amorphous SiO2 with 4.1 OH/nm², reaction O-H* + AlEt3 → O-AlEt2* + C2H6 (AlEt3 = triethylaluminium) at a full inhibitor layer of (dimethylamino)trimethylsilane (bound by SiMe3(NMe2) + H* → SiC3H9* + C2H7N; 2.8 per nm²), 1.45 nm² cell, gas at 10 Pa; transition-state theory on ωB97M-V//r²SCAN+rVV10 (remark: not checked against measurements; one patch of a glass that a learned potential made; the slab has a lower form; with estimated vibrations); Arrhenius parameter Ea for the rate constant from the adsorbed state at 250 °C 1.60 eV; log k (base 10, k in s⁻¹) for the surface reaction from the adsorbed state at 250 °C -5.5; log10 of the backward rate constant (s⁻¹) at 250 °C -19.4; lg of the reactive collision probability at the surface at 250 °C -16.4
amorphous Si3N4 surface with 4.3 NH2 nm⁻² and 4.3 NH nm⁻², reaction [C6H4N3]* + MoO2Cl2 → Cl* + [C6H4N3]MoO2Cl at a full inhibitor layer of benzotriazole (bound by benzotriazole + NH2* → C6H4N3* + NH3; 3.4 per nm²), 1.16 nm² cell, gas at 10 Pa; transition-state theory on optB88-vdW//r²SCAN+rVV10 (remark: not checked against measurements; an unconfirmed saddle; its edge-sharing tetrahedra may be unusually reactive; one patch of a glass that a learned potential made; the slab has a lower form; with estimated vibrations); Arrhenius parameter Ea for the rate constant from the adsorbed state at 400 °C 1.53 eV; log k (base 10, k in s⁻¹) for the surface reaction from the adsorbed state at 400 °C 1.8; log10 of the backward rate constant (s⁻¹) at 400 °C 9.7; lg of the reactive collision probability at the surface at 400 °C -9.4
bare ruthenium(0001), reaction Hf(NMe2)4 → C8H23HfN4* + H* (by C-H scission; Hf(NMe2)4 = tetrakis(dimethylamido)hafnium) at a full inhibitor layer of hexafluoroacetylacetone (enol) (bound by Hhfac → C5HO2F6* + ½ H2; 2.5 per nm²), less one molecule per cell,, 1.57 nm² cell, gas at 10 Pa; transition-state theory on r²SCAN+rVV10 (remark: not checked against measurements; with estimated vibrations); Arrhenius parameter Ea for the rate constant from the adsorbed state at 250 °C 0.17 eV; log10 of the prefactor of the reaction from the adsorbed state in s⁻¹ at 250 °C 13.1; log k (base 10, k in s⁻¹) for the surface reaction from the adsorbed state at 250 °C 11.5; log10 of the backward rate constant (s⁻¹) at 250 °C 8.9; lg of the reactive collision probability at the surface at 250 °C 0.0
amorphous Al2O3 with 7.2 OH/nm², reaction [C3H4F3S]* + MoO2Cl2 → Cl* + [C3H4F3S]MoO2Cl at a full inhibitor layer of CF3C2H4SH (bound by CF3C2H4SH + OH* → C3H4SF3* + H2O; 2.7 per nm²), less one molecule per cell,, 1.11 nm² cell, gas at 10 Pa; transition-state theory on HSE06-D3(BJ)//r²SCAN+rVV10 (remark: not checked against measurements; an unconfirmed saddle; one patch of a glass that a learned potential made; other bonds change too; the slab has a lower form; with estimated vibrations); Arrhenius parameter Ea for the rate constant from the adsorbed state at 400 °C 0.48 eV; log k (base 10, k in s⁻¹) for the surface reaction from the adsorbed state at 400 °C 9.6; lg of the reactive collision probability at the surface at 400 °C 0.0